crystal  symmetry  method  result
tetragonal Ca$_{2}$Pd$_{4}$ZnSi$_{3}$  P-4m2, no. 115  r²SCAN  main component V$_{zz}$ of the EFG tensor at Ca 0.68 ×10²¹ V/m²; quadrupole asymmetry parameter for calcium 0.51; magnitude of C$_{Q}$(Ca) 0.670 MHz; frequency of the uppermost Ca NQR line 0.140 MHz; main component V$_{zz}$ of the EFG tensor at Zn 2.80 ×10²¹ V/m²; quadrupole asymmetry parameter for zinc 0.00
tetragonal AgZn$_{2}$GaS$_{4}$  I-42m, no. 121  r²SCAN  shortest Ga–S bond length 2.28 Å; shortest Zn–S bond length 2.35 Å; shortest Ag–S bond length 2.52 Å
monoclinic NaPbCuS$_{2}$  P2/c, no. 13  r²SCAN  electron effective mass m$_{n}$* (density of states) 0.43 mₑ; conduction-band effective DOS at room temperature 7e+18 cm⁻³; energy separation between the two lowest conduction bands 0.60 eV; hole eff. mass 0.66 mₑ; hole density-of-states effective mass 0.67 mₑ; effective density of states in the valence band at room temperature 1.4e+19 cm⁻³
Mg2Pd3Al2  R-3m  r²SCAN  average atomic basin volume of magnesium from Bader analysis 5.6 Å³; average atomic basin volume of palladium from Bader analysis 27.7 Å³; average atomic basin volume of aluminum from Bader analysis 9.9 Å³
monoclinic Tl$_{2}$Ti$_{2}$O$_{7}$  C2/m, no. 12  r2SCAN shifted to the HSE06 gap  refractive index in the long-wavelength limit 2.11; electronic dielectric constant 4.47; real refractive index (589 nm) 2.20; optical birefringence (λ → ∞) 0.066; optical birefringence at 589 nm 0.082; V$_{d}$ 18
monoclinic K$_{2}$Cr(CO$_{3}$)(PO$_{4}$)  P2$_{1}$/m, no. 11  r2SCAN+U  hull distance 22 meV/atom; density 2.72 g/cm3
orthorhombic KCu(CO$_{3}$)F  Pmc2$_{1}$, no. 26  r2SCAN+U  hull distance 0.0 meV/atom; density 3.36 g/cm3
BiMgInBr6  P-31c  r2SCAN+rVV10  hull distance 68 meV/atom; atomization energy per atom 2.84 eV/atom; density 4.49 g/cm3; ΔH$_{f}$ (incl. SOC) -1.025 eV/atom